Calculated properties

hexagonal ZrPd₂Be₃(112̄0) [No. 191]
functional: r2SCAN+rVV10
surface energy γ: 2.29 J/m^2